Relaxed structures from a DFT study of the C vacancy at the Si core of the basal 90° Shockley partial in SiC (P63mc)

They can include metastable forms and reference structures, such as a clean host or a free molecule. Learned potentials proposed many of the starting structures, and made any amorphous part.

The defect in the perfect supercell (C447Si448, charge +1, net moment 1 μB), relaxed in r2SCAN:
895
Lattice="18.6574 -20.1532 -1.5388 18.6574 20.1532 1.5388 0 0 12.3107" pbc="T T T"
Si 18.591 -20.083 -1.525
Si 17.749 -17.603 0
C 17.761 -15.723 0
Si 15.983 -15.104 0
Si 21.319 -15.113 0
C 15.989 -13.221 0
C 21.321 -13.228 0
Si 14.211 -12.591 0
Si 19.545 -12.592 0
Si 24.876 -12.598 0
C 14.214 -10.699 0
C 19.546 -10.7 0
C 24.876 -10.704 0
Si 10.661 -10.078 0
Si 15.991 -10.075 0
Si 21.323 -10.076 0
Si 26.654 -10.079 0
C 10.663 -8.19 0
C 15.993 -8.188 0
C 21.324 -8.189 0
C 26.654 -8.19 0
Si 7.113 -7.565 -0.001
Si 12.44 -7.558 0
Si 17.77 -7.556 0
Si 23.101 -7.558 0
Si 28.431 -7.559 0
C 7.115 -5.669 -0.001
C 12.44 -5.663 0
C 17.77 -5.663 0
C 23.101 -5.664 0
C 28.432 -5.664 0
Si 5.342 -5.053 -0.001
Si 10.665 -5.041 0
Si 15.993 -5.039 0
Si 21.324 -5.039 0
Si 26.654 -5.04 0
Si 31.984 -5.04 0
C 5.345 -3.161 -0.003
C 10.663 -3.152 0
C 15.993 -3.15 0
C 21.324 -3.151 0
C 26.655 -3.152 0
C 31.987 -3.15 0
Si 3.575 -2.549 -0.008
Si 8.889 -2.523 -0.001
Si 14.216 -2.52 0
Si 19.546 -2.52 0
Si 24.877 -2.521 0
Si 30.206 -2.52 0
C 3.545 -0.649 -0.004
C 8.883 -0.628 0
C 14.214 -0.625 0
C 19.546 -0.625 0
C 24.876 -0.626 0
C 30.205 -0.625 -0.001
C 35.524 -0.625 0.014
Si 5.34 -0.006 0.003
Si 10.662 -0.002 0
Si 15.992 -0.001 0
Si 21.322 -0.002 0
Si 26.652 -0.002 0
Si 31.975 0.002 -0.001
Si 18.591 -20.083 1.525
C 18.644 -18.229 1.538
Si 20.428 -17.629 1.545
C 15.1 -15.735 1.539
C 20.431 -15.742 1.537
Si 18.653 -15.107 1.54
C 13.325 -13.225 1.539
C 18.656 -13.224 1.539
C 23.985 -13.233 1.537
Si 16.878 -12.591 1.539
Si 22.211 -12.596 1.539
C 11.55 -10.701 1.539
C 16.88 -10.699 1.539
C 22.211 -10.703 1.539
Si 13.326 -10.076 1.539
Si 18.657 -10.075 1.539
Si 23.989 -10.078 1.538
C 7.999 -8.193 1.539
C 13.327 -8.188 1.539
C 18.658 -8.188 1.539
C 23.989 -8.19 1.539
C 29.32 -8.189 1.539
Si 9.776 -7.56 1.539
Si 15.104 -7.557 1.539
Si 20.435 -7.557 1.539
Si 25.766 -7.559 1.539
C 9.777 -5.665 1.539
C 15.105 -5.663 1.539
C 20.435 -5.663 1.539
C 25.766 -5.664 1.539
C 31.098 -5.663 1.539
Si 8.002 -5.045 1.539
Si 13.329 -5.039 1.539
Si 18.659 -5.039 1.539
Si 23.989 -5.04 1.539
Si 29.319 -5.04 1.539
C 8.001 -3.155 1.539
C 13.328 -3.151 1.539
C 18.658 -3.151 1.539
C 23.989 -3.152 1.539
C 29.32 -3.151 1.539
Si 6.229 -2.53 1.539
Si 11.552 -2.521 1.539
Si 16.881 -2.519 1.539
Si 22.212 -2.52 1.539
Si 27.541 -2.521 1.539
Si 32.869 -2.52 1.539
C 6.218 -0.633 1.539
C 11.549 -0.626 1.539
C 16.88 -0.625 1.539
C 22.211 -0.626 1.539
C 27.541 -0.626 1.539
C 32.862 -0.623 1.539
Si 2.705 -0.046 1.539
Si 8 -0.004 1.539
Si 13.327 -0.001 1.539
Si 18.657 -0.002 1.539
Si 23.987 -0.002 1.539
Si 29.315 -0.001 1.539
Si 34.623 0.01 1.539
C 2.627 1.842 1.539
C 7.992 1.883 1.539
C 13.325 1.887 1.539
C 18.656 1.887 1.539
C 23.987 1.886 1.539
C 29.317 1.888 1.539
C 34.642 1.895 1.539
Si 4.437 2.5 1.539
Si 9.773 2.518 1.539
Si 15.103 2.518 1.539
Si 20.433 2.517 1.539
Si 25.763 2.517 1.539
Si 31.09 2.522 1.539
C 4.43 4.396 1.539
C 9.77 4.412 1.539
C 15.102 4.413 1.539
C 20.433 4.413 1.539
C 25.764 4.412 1.539
C 31.093 4.415 1.539
Si 7.995 5.036 1.539
Si 13.326 5.037 1.539
Si 18.657 5.036 1.539
Si 23.987 5.035 1.539
Si 29.315 5.038 1.539
C 7.994 6.923 1.539
C 13.326 6.926 1.539
C 18.657 6.926 1.539
C 23.988 6.924 1.539
C 29.318 6.926 1.539
Si 11.55 7.556 1.539
Si 16.88 7.556 1.539
Si 22.211 7.553 1.538
Si 27.541 7.555 1.539
C 22.212 9.449 1.538
C 27.542 9.45 1.539
C 11.55 9.451 1.539
C 16.881 9.452 1.539
Si 13.327 10.075 1.539
Si 18.658 10.072 1.539
Si 23.99 10.069 1.538
C 13.328 11.965 1.539
C 18.659 11.964 1.539
C 23.993 11.957 1.537
Si 15.104 12.594 1.539
Si 20.438 12.586 1.538
C 15.107 14.492 1.539
C 20.441 14.484 1.539
Si 18.667 15.107 1.545
C 18.673 17.021 1.548
Si 16.884 17.632 1.546
Si 17.755 -17.616 3.09
C 17.764 -15.73 3.08
Si 15.985 -15.107 3.079
Si 21.322 -15.113 3.078
C 15.99 -13.223 3.078
C 21.321 -13.228 3.077
Si 14.212 -12.592 3.078
Si 19.545 -12.592 3.078
Si 24.876 -12.598 3.077
C 14.215 -10.7 3.078
C 19.546 -10.7 3.078
C 24.876 -10.704 3.077
Si 10.662 -10.078 3.078
Si 15.992 -10.075 3.078
Si 21.323 -10.076 3.078
Si 26.654 -10.079 3.077
C 10.663 -8.19 3.078
C 15.993 -8.188 3.078
C 21.324 -8.189 3.077
C 26.654 -8.19 3.078
Si 7.113 -7.565 3.078
Si 12.44 -7.558 3.078
Si 17.77 -7.556 3.078
Si 23.101 -7.558 3.078
Si 28.431 -7.559 3.078
C 7.115 -5.669 3.079
C 12.44 -5.663 3.078
C 17.77 -5.663 3.078
C 23.101 -5.664 3.077
C 28.432 -5.664 3.078
Si 5.342 -5.053 3.079
Si 10.665 -5.041 3.078
Si 15.993 -5.039 3.078
Si 21.324 -5.039 3.078
Si 26.654 -5.04 3.078
Si 31.984 -5.04 3.078
C 5.345 -3.161 3.08
C 10.663 -3.152 3.078
C 15.993 -3.15 3.078
C 21.324 -3.151 3.077
C 26.655 -3.152 3.078
C 31.987 -3.15 3.078
Si 3.575 -2.549 3.086
Si 8.889 -2.523 3.078
Si 14.216 -2.52 3.078
Si 19.546 -2.52 3.078
Si 24.877 -2.521 3.078
Si 30.206 -2.52 3.078
C 3.545 -0.649 3.081
C 8.883 -0.628 3.078
C 14.214 -0.625 3.078
C 19.546 -0.625 3.078
C 24.876 -0.626 3.078
C 30.205 -0.625 3.078
C 35.524 -0.625 3.064
Si 5.34 -0.005 3.075
Si 10.662 -0.002 3.078
Si 15.992 -0.001 3.078
Si 21.322 -0.002 3.078
Si 26.652 -0.002 3.078
Si 31.975 0.002 3.079
C 5.322 1.878 3.077
C 10.659 1.886 3.078
C 15.991 1.888 3.078
C 21.322 1.887 3.078
C 26.652 1.887 3.078
C 31.98 1.89 3.078
Si 7.107 2.516 3.077
Si 12.438 2.518 3.078
Si 17.768 2.518 3.078
Si 23.098 2.517 3.078
Si 28.427 2.519 3.078
Si 33.751 2.527 3.079
C 7.103 4.409 3.077
C 12.436 4.413 3.078
C 17.768 4.413 3.078
C 23.099 4.412 3.078
C 28.429 4.413 3.078
Si 5.327 5.032 3.078
Si 10.661 5.037 3.078
Si 15.991 5.037 3.078
Si 21.322 5.035 3.078
Si 26.651 5.036 3.078
Si 31.978 5.042 3.078
C 10.66 6.925 3.078
C 15.992 6.926 3.078
C 21.322 6.925 3.078
C 26.653 6.924 3.078
Si 8.884 7.556 3.078
Si 14.215 7.556 3.078
Si 19.546 7.555 3.078
Si 24.876 7.553 3.078
Si 30.205 7.558 3.078
C 8.885 9.45 3.078
C 24.878 9.448 3.078
C 14.216 9.452 3.078
C 19.547 9.451 3.078
Si 10.662 10.075 3.078
Si 15.993 10.074 3.078
Si 21.324 10.069 3.078
Si 26.655 10.072 3.078
C 15.994 11.966 3.078
C 21.327 11.96 3.078
Si 12.439 12.594 3.078
Si 17.771 12.591 3.078
Si 23.11 12.579 3.078
C 17.773 14.493 3.078
C 23.118 14.47 3.078
Si 15.992 15.111 3.078
Si 21.345 15.074 3.078
C 15.995 17.004 3.078
C 21.378 16.955 3.078
Si 19.629 17.562 3.077
Si 18.647 -20.144 4.605
C 18.655 -18.262 4.613
Si 20.433 -17.63 4.618
C 15.101 -15.737 4.617
C 20.432 -15.739 4.616
Si 18.656 -15.108 4.618
C 13.325 -13.226 4.617
C 18.657 -13.224 4.617
C 23.987 -13.229 4.616
Si 16.879 -12.592 4.617
Si 22.211 -12.595 4.616
C 11.55 -10.701 4.617
C 16.881 -10.699 4.617
C 22.211 -10.702 4.616
Si 13.326 -10.076 4.617
Si 18.657 -10.075 4.617
Si 23.989 -10.078 4.616
C 7.999 -8.192 4.618
C 13.328 -8.188 4.617
C 18.658 -8.188 4.617
C 23.989 -8.19 4.616
C 29.32 -8.189 4.617
Si 9.776 -7.56 4.617
Si 15.105 -7.557 4.617
Si 20.435 -7.557 4.616
Si 25.766 -7.559 4.617
C 9.776 -5.665 4.617
C 15.105 -5.663 4.617
C 20.435 -5.663 4.616
C 25.766 -5.664 4.617
C 31.098 -5.663 4.617
Si 8.002 -5.044 4.618
Si 13.329 -5.039 4.617
Si 18.659 -5.039 4.616
Si 23.989 -5.04 4.616
Si 29.319 -5.04 4.617
C 8 -3.154 4.618
C 13.328 -3.151 4.617
C 18.658 -3.151 4.616
C 23.989 -3.152 4.617
C 29.321 -3.151 4.617
Si 6.227 -2.527 4.62
Si 11.552 -2.521 4.617
Si 16.881 -2.519 4.616
Si 22.212 -2.52 4.616
Si 27.542 -2.521 4.617
Si 32.874 -2.519 4.615
C 0.884 -0.617 4.561
C 6.214 -0.631 4.616
C 11.548 -0.626 4.617
C 16.88 -0.625 4.617
C 22.211 -0.626 4.616
C 27.541 -0.626 4.617
C 32.873 -0.623 4.614
Si 2.663 0.003 4.614
Si 7.997 -0.003 4.616
Si 13.327 -0.001 4.617
Si 18.657 -0.002 4.617
Si 23.987 -0.002 4.617
Si 29.316 -0.001 4.617
Si 34.641 0.008 4.624
C 2.661 1.886 4.614
C 7.991 1.885 4.616
C 13.325 1.887 4.617
C 18.656 1.887 4.617
C 23.987 1.886 4.617
C 29.317 1.887 4.617
C 34.645 1.892 4.616
Si 4.441 2.519 4.618
Si 9.772 2.518 4.616
Si 15.103 2.518 4.617
Si 20.433 2.517 4.617
Si 25.763 2.517 4.617
Si 31.09 2.521 4.617
C 4.439 4.41 4.617
C 9.77 4.412 4.616
C 15.102 4.413 4.617
C 20.433 4.413 4.616
C 25.764 4.412 4.617
C 31.093 4.415 4.617
Si 7.995 5.036 4.616
Si 13.326 5.037 4.617
Si 18.657 5.036 4.617
Si 23.987 5.035 4.617
Si 29.315 5.038 4.617
C 7.994 6.923 4.616
C 13.326 6.926 4.617
C 18.657 6.926 4.617
C 23.988 6.924 4.617
C 29.318 6.926 4.617
Si 11.55 7.556 4.617
Si 16.88 7.556 4.617
Si 22.211 7.553 4.617
Si 27.541 7.555 4.617
C 22.212 9.449 4.617
C 27.542 9.45 4.617
C 11.55 9.451 4.617
C 16.881 9.452 4.617
Si 13.327 10.075 4.617
Si 18.658 10.072 4.617
Si 23.99 10.069 4.618
C 13.328 11.965 4.617
C 18.659 11.964 4.616
C 23.992 11.957 4.619
Si 15.104 12.594 4.617
Si 20.438 12.586 4.618
C 15.107 14.492 4.616
C 20.441 14.484 4.616
Si 18.667 15.107 4.61
C 18.673 17.021 4.607
Si 16.884 17.633 4.609
Si 19.554 17.637 6.148
Si 17.764 -17.629 6.155
C 17.767 -15.738 6.155
Si 15.989 -15.111 6.155
Si 21.322 -15.113 6.155
C 15.991 -13.225 6.155
C 21.321 -13.227 6.155
Si 14.213 -12.593 6.155
Si 19.546 -12.592 6.155
Si 24.876 -12.597 6.155
C 14.215 -10.7 6.155
C 19.546 -10.7 6.155
C 24.876 -10.703 6.155
Si 10.662 -10.078 6.155
Si 15.992 -10.075 6.155
Si 21.323 -10.076 6.155
Si 26.654 -10.079 6.155
C 10.663 -8.19 6.156
C 15.993 -8.188 6.155
C 21.324 -8.189 6.155
C 26.655 -8.19 6.155
Si 7.11 -7.562 6.156
Si 12.44 -7.558 6.155
Si 17.77 -7.556 6.155
Si 23.101 -7.558 6.155
Si 28.431 -7.559 6.155
C 7.11 -5.666 6.155
C 12.44 -5.663 6.156
C 17.77 -5.663 6.155
C 23.101 -5.664 6.155
C 28.432 -5.664 6.156
Si 5.335 -5.045 6.156
Si 10.664 -5.041 6.156
Si 15.993 -5.039 6.155
Si 21.324 -5.04 6.155
Si 26.654 -5.04 6.155
Si 31.986 -5.039 6.155
C 5.332 -3.153 6.155
C 10.663 -3.151 6.156
C 15.993 -3.15 6.155
C 21.323 -3.151 6.155
C 26.655 -3.152 6.155
C 31.989 -3.149 6.154
Si 3.557 -2.524 6.156
Si 8.888 -2.522 6.156
Si 14.217 -2.519 6.155
Si 19.546 -2.52 6.155
Si 24.877 -2.521 6.155
Si 30.208 -2.52 6.155
C 3.545 -0.626 6.152
C 8.881 -0.627 6.155
C 14.214 -0.625 6.155
C 19.546 -0.625 6.155
C 24.877 -0.626 6.155
C 30.208 -0.625 6.155
C 35.538 -0.622 6.151
Si 5.327 -0.003 6.155
Si 10.661 -0.002 6.155
Si 15.992 -0.001 6.155
Si 21.322 -0.002 6.155
Si 26.652 -0.002 6.156
Si 31.981 0.001 6.157
C 5.327 1.885 6.155
C 10.658 1.887 6.155
C 15.991 1.888 6.155
C 21.322 1.887 6.155
C 26.652 1.887 6.155
C 31.982 1.889 6.156
Si 7.106 2.518 6.155
Si 12.437 2.518 6.155
Si 17.768 2.518 6.155
Si 23.098 2.517 6.155
Si 28.427 2.519 6.156
Si 33.754 2.524 6.157
C 7.105 4.411 6.155
C 12.436 4.413 6.155
C 17.768 4.413 6.155
C 23.099 4.412 6.155
C 28.429 4.413 6.156
Si 5.33 5.037 6.156
Si 10.66 5.037 6.155
Si 15.991 5.037 6.155
Si 21.322 5.035 6.155
Si 26.651 5.036 6.155
Si 31.98 5.041 6.156
C 10.66 6.925 6.155
C 15.992 6.926 6.155
C 21.322 6.925 6.155
C 26.653 6.924 6.155
Si 8.884 7.556 6.155
Si 14.215 7.557 6.155
Si 19.546 7.555 6.155
Si 24.876 7.554 6.156
Si 30.205 7.558 6.156
C 24.878 9.448 6.156
C 8.885 9.45 6.155
C 14.216 9.453 6.155
C 19.546 9.452 6.155
Si 10.662 10.075 6.155
Si 15.993 10.075 6.155
Si 21.324 10.071 6.156
Si 26.655 10.072 6.156
C 15.995 11.967 6.155
C 21.325 11.961 6.156
Si 12.439 12.595 6.155
Si 17.772 12.595 6.154
Si 23.103 12.588 6.156
C 17.775 14.498 6.152
C 23.104 14.486 6.155
Si 15.995 15.114 6.154
Si 21.328 15.105 6.157
C 16.001 17.006 6.15
C 21.326 16.998 6.155
Si 18.647 -20.144 7.705
C 18.655 -18.262 7.697
Si 20.433 -17.63 7.693
C 15.101 -15.737 7.694
C 20.432 -15.739 7.695
Si 18.656 -15.108 7.692
C 13.326 -13.226 7.694
C 18.657 -13.224 7.693
C 23.987 -13.229 7.694
Si 16.879 -12.592 7.694
Si 22.211 -12.595 7.694
C 11.55 -10.701 7.694
C 16.881 -10.699 7.694
C 22.211 -10.702 7.694
Si 13.326 -10.076 7.694
Si 18.657 -10.075 7.694
Si 23.989 -10.078 7.694
C 7.998 -8.191 7.694
C 13.328 -8.188 7.694
C 18.658 -8.188 7.694
C 23.989 -8.19 7.694
C 29.321 -8.189 7.694
Si 9.775 -7.559 7.694
Si 15.105 -7.557 7.694
Si 20.435 -7.557 7.694
Si 25.766 -7.559 7.694
C 9.775 -5.664 7.694
C 15.105 -5.663 7.694
C 20.435 -5.663 7.694
C 25.766 -5.664 7.694
C 31.099 -5.662 7.694
Si 7.999 -5.042 7.694
Si 13.329 -5.039 7.694
Si 18.659 -5.039 7.694
Si 23.989 -5.04 7.694
Si 29.32 -5.04 7.694
C 7.997 -3.152 7.694
C 13.328 -3.151 7.694
C 18.658 -3.151 7.694
C 23.989 -3.152 7.694
C 29.322 -3.151 7.694
Si 6.222 -2.523 7.694
Si 11.552 -2.52 7.694
Si 16.881 -2.519 7.694
Si 22.212 -2.52 7.694
Si 27.543 -2.521 7.694
Si 32.874 -2.519 7.694
C 0.886 -0.621 7.694
C 6.213 -0.627 7.694
C 11.548 -0.625 7.694
C 16.88 -0.625 7.694
C 22.211 -0.626 7.694
C 27.543 -0.626 7.694
C 32.875 -0.623 7.694
Si 2.664 0.002 7.694
Si 7.994 -0.003 7.694
Si 13.326 -0.001 7.694
Si 18.657 -0.002 7.694
Si 23.987 -0.002 7.694
Si 29.317 -0.001 7.694
Si 34.647 0.003 7.694
C 2.662 1.888 7.694
C 7.992 1.885 7.694
C 13.325 1.887 7.694
C 18.656 1.887 7.694
C 23.987 1.886 7.694
C 29.317 1.887 7.694
C 34.648 1.89 7.694
Si 4.441 2.52 7.694
Si 9.772 2.518 7.694
Si 15.103 2.519 7.694
Si 20.433 2.518 7.694
Si 25.763 2.517 7.694
Si 31.091 2.521 7.694
C 4.44 4.412 7.694
C 9.771 4.412 7.694
C 15.102 4.414 7.694
C 20.433 4.413 7.694
C 25.764 4.412 7.694
C 31.094 4.414 7.694
Si 7.995 5.037 7.694
Si 13.326 5.037 7.694
Si 18.656 5.036 7.694
Si 23.986 5.035 7.694
Si 29.315 5.038 7.694
C 7.995 6.924 7.694
C 13.326 6.926 7.694
C 18.657 6.926 7.694
C 23.988 6.924 7.694
C 29.318 6.926 7.694
Si 11.55 7.556 7.694
Si 16.88 7.557 7.694
Si 22.211 7.554 7.694
Si 27.541 7.556 7.694
C 22.212 9.45 7.694
C 11.55 9.451 7.694
C 16.881 9.453 7.694
C 27.543 9.45 7.694
Si 13.327 10.075 7.694
Si 18.658 10.075 7.694
Si 23.99 10.071 7.694
C 13.329 11.966 7.694
C 18.659 11.967 7.694
C 23.99 11.961 7.695
Si 15.105 12.596 7.694
Si 20.437 12.592 7.695
C 15.109 14.493 7.693
C 20.437 14.489 7.694
Si 18.663 15.116 7.693
C 18.665 17.012 7.689
Si 16.884 17.635 7.692
Si 17.755 -17.616 9.221
C 17.764 -15.73 9.23
Si 15.985 -15.107 9.232
Si 21.322 -15.113 9.232
C 15.99 -13.223 9.233
C 21.321 -13.228 9.233
Si 14.212 -12.592 9.233
Si 19.545 -12.592 9.232
Si 24.876 -12.598 9.234
C 14.215 -10.7 9.233
C 19.546 -10.7 9.233
C 24.876 -10.704 9.234
Si 10.662 -10.078 9.233
Si 15.992 -10.075 9.233
Si 21.323 -10.076 9.233
Si 26.654 -10.079 9.233
C 10.663 -8.19 9.233
C 15.993 -8.188 9.233
C 21.324 -8.189 9.233
C 26.654 -8.191 9.233
Si 7.11 -7.562 9.233
Si 12.44 -7.558 9.233
Si 17.77 -7.556 9.233
Si 23.101 -7.558 9.233
Si 28.431 -7.559 9.233
C 7.11 -5.666 9.233
C 12.44 -5.663 9.233
C 17.77 -5.663 9.233
C 23.101 -5.664 9.233
C 28.432 -5.664 9.233
Si 5.335 -5.045 9.232
Si 10.664 -5.041 9.233
Si 15.993 -5.039 9.233
Si 21.324 -5.039 9.233
Si 26.654 -5.04 9.233
Si 31.986 -5.039 9.233
C 5.332 -3.153 9.233
C 10.663 -3.151 9.232
C 15.993 -3.15 9.233
C 21.323 -3.151 9.233
C 26.655 -3.152 9.233
C 31.989 -3.149 9.234
Si 3.557 -2.524 9.232
Si 8.888 -2.522 9.232
Si 14.217 -2.519 9.233
Si 19.546 -2.52 9.233
Si 24.877 -2.521 9.233
Si 30.208 -2.52 9.233
C 3.545 -0.626 9.237
C 8.881 -0.627 9.233
C 14.214 -0.625 9.233
C 19.546 -0.625 9.233
C 24.877 -0.626 9.233
C 30.208 -0.625 9.233
C 35.538 -0.622 9.237
Si 5.327 -0.003 9.233
Si 10.661 -0.002 9.233
Si 15.992 -0.001 9.233
Si 21.322 -0.002 9.233
Si 26.652 -0.002 9.233
Si 31.981 0.001 9.232
C 5.327 1.885 9.233
C 10.658 1.887 9.233
C 15.991 1.888 9.233
C 21.322 1.887 9.233
C 26.652 1.887 9.233
C 31.982 1.889 9.233
Si 7.106 2.518 9.233
Si 12.437 2.518 9.233
Si 17.768 2.518 9.233
Si 23.098 2.517 9.233
Si 28.427 2.519 9.233
Si 33.754 2.524 9.231
C 7.105 4.411 9.233
C 12.436 4.413 9.233
C 17.768 4.413 9.233
C 23.098 4.412 9.233
C 28.429 4.413 9.233
Si 5.33 5.037 9.232
Si 10.66 5.037 9.233
Si 15.991 5.037 9.233
Si 21.322 5.035 9.233
Si 26.651 5.036 9.233
Si 31.98 5.041 9.233
C 10.66 6.925 9.233
C 15.992 6.927 9.233
C 21.322 6.925 9.233
C 26.653 6.924 9.233
Si 8.884 7.556 9.233
Si 14.215 7.557 9.233
Si 19.545 7.556 9.233
Si 24.876 7.554 9.233
Si 30.205 7.558 9.233
C 24.877 9.45 9.233
C 8.885 9.45 9.233
C 14.216 9.453 9.233
C 19.546 9.453 9.233
Si 10.662 10.075 9.233
Si 15.993 10.076 9.233
Si 21.324 10.072 9.233
Si 26.654 10.073 9.233
C 15.995 11.967 9.233
C 21.325 11.963 9.233
Si 12.44 12.595 9.233
Si 17.771 12.597 9.233
Si 23.102 12.591 9.233
C 17.774 14.496 9.233
C 23.102 14.488 9.233
Si 15.995 15.115 9.233
Si 21.327 15.11 9.233
C 15.998 17.007 9.233
C 21.325 17.002 9.233
Si 19.55 17.634 9.233
C 18.644 -18.229 10.773
Si 20.428 -17.629 10.766
C 15.1 -15.735 10.771
C 20.431 -15.741 10.774
Si 18.653 -15.107 10.77
C 13.325 -13.225 10.772
C 18.656 -13.224 10.771
C 23.985 -13.233 10.774
Si 16.878 -12.591 10.771
Si 22.211 -12.596 10.772
C 11.55 -10.701 10.772
C 16.88 -10.699 10.772
C 22.211 -10.703 10.772
Si 13.326 -10.076 10.772
Si 18.657 -10.075 10.772
Si 23.989 -10.078 10.772
C 7.999 -8.192 10.771
C 13.327 -8.188 10.772
C 18.658 -8.188 10.772
C 23.989 -8.19 10.772
C 29.32 -8.189 10.772
Si 9.776 -7.56 10.771
Si 15.105 -7.557 10.772
Si 20.435 -7.557 10.772
Si 25.766 -7.559 10.772
C 9.776 -5.665 10.771
C 15.105 -5.663 10.772
C 20.435 -5.663 10.772
C 25.766 -5.664 10.772
C 31.098 -5.663 10.772
Si 8.002 -5.044 10.771
Si 13.329 -5.039 10.772
Si 18.659 -5.039 10.772
Si 23.989 -5.04 10.772
Si 29.319 -5.04 10.772
C 8 -3.154 10.77
C 13.328 -3.151 10.772
C 18.658 -3.151 10.772
C 23.989 -3.152 10.772
C 29.321 -3.151 10.772
Si 6.227 -2.527 10.768
Si 11.552 -2.521 10.771
Si 16.881 -2.519 10.772
Si 22.212 -2.52 10.772
Si 27.542 -2.521 10.772
Si 32.874 -2.519 10.774
C 0.884 -0.617 10.827
C 6.213 -0.631 10.772
C 11.548 -0.626 10.771
C 16.88 -0.625 10.772
C 22.211 -0.626 10.772
C 27.541 -0.626 10.771
C 32.873 -0.623 10.774
Si 2.663 0.003 10.774
Si 7.997 -0.003 10.772
Si 13.327 -0.001 10.772
Si 18.657 -0.002 10.772
Si 23.987 -0.002 10.772
Si 29.316 -0.001 10.771
Si 34.641 0.008 10.765
C 2.661 1.886 10.774
C 7.991 1.885 10.773
C 13.325 1.887 10.772
C 18.656 1.887 10.772
C 23.987 1.886 10.772
C 29.317 1.888 10.771
C 34.645 1.892 10.772
Si 4.441 2.519 10.77
Si 9.772 2.518 10.772
Si 15.103 2.519 10.772
Si 20.433 2.518 10.772
Si 25.763 2.517 10.772
Si 31.09 2.521 10.771
C 4.439 4.41 10.771
C 9.77 4.412 10.772
C 15.102 4.414 10.772
C 20.433 4.413 10.772
C 25.764 4.412 10.772
C 31.093 4.415 10.771
Si 7.995 5.036 10.772
Si 13.326 5.037 10.772
Si 18.656 5.036 10.772
Si 23.986 5.035 10.772
Si 29.315 5.038 10.772
C 7.994 6.923 10.772
C 13.326 6.926 10.772
C 18.657 6.926 10.772
C 23.988 6.924 10.771
C 29.318 6.926 10.772
Si 11.55 7.557 10.772
Si 16.88 7.557 10.772
Si 22.211 7.554 10.771
Si 27.541 7.556 10.772
C 22.212 9.45 10.771
C 11.551 9.452 10.772
C 16.881 9.453 10.772
C 27.543 9.45 10.771
Si 13.328 10.075 10.772
Si 18.658 10.075 10.772
Si 23.99 10.071 10.771
C 13.329 11.966 10.772
C 18.659 11.967 10.772
C 23.99 11.961 10.771
Si 15.105 12.596 10.772
Si 20.437 12.592 10.771
C 15.109 14.493 10.773
C 20.437 14.489 10.771
Si 18.663 15.116 10.773
C 18.665 17.012 10.777
Si 16.884 17.635 10.774
C 5.322 1.878 12.311
C 10.659 1.886 12.311
C 15.991 1.888 12.311
C 21.322 1.887 12.311
C 26.652 1.887 12.311
C 31.98 1.89 12.31
Si 7.107 2.516 12.312
Si 12.438 2.518 12.311
Si 17.768 2.518 12.311
Si 23.098 2.517 12.311
Si 28.427 2.519 12.311
Si 33.751 2.527 12.309
C 7.103 4.409 12.311
C 12.436 4.413 12.311
C 17.768 4.413 12.311
C 23.099 4.412 12.311
C 28.429 4.413 12.311
Si 5.327 5.032 12.31
Si 10.661 5.037 12.311
Si 15.991 5.037 12.311
Si 21.322 5.035 12.31
Si 26.651 5.036 12.311
Si 31.978 5.042 12.31
C 10.661 6.925 12.311
C 15.992 6.926 12.311
C 21.322 6.925 12.31
C 26.653 6.924 12.31
Si 8.884 7.556 12.311
Si 14.215 7.557 12.311
Si 19.546 7.555 12.31
Si 24.876 7.554 12.31
Si 30.205 7.558 12.311
C 8.885 9.45 12.311
C 24.878 9.448 12.31
C 14.216 9.453 12.311
C 19.546 9.452 12.31
Si 10.662 10.075 12.311
Si 15.993 10.075 12.311
Si 21.324 10.071 12.31
Si 26.655 10.072 12.31
C 15.995 11.967 12.311
C 21.325 11.961 12.31
Si 12.439 12.595 12.311
Si 17.772 12.595 12.312
Si 23.103 12.588 12.31
C 17.775 14.498 12.314
C 23.104 14.486 12.311
Si 15.995 15.114 12.312
Si 21.328 15.105 12.308
C 16.001 17.006 12.316
C 21.326 16.998 12.311
Si 19.554 17.637 12.318
